## Si dangling bond (backed by three C) with added O near the interface of nitrided SiO2 on the polar faces of 4H-SiC, Si-face 4H-SiC(0001)/nitrided SiO2 interface 1, 0.7 Å on the 4H-SiC side
TASK results
remark: one site in one model; shallow levels aren't counted; a lower structure may be missing; the passivant also bonds to other atoms
thermodynamically stable charge state over the entire 4H-SiC band gap: -1 e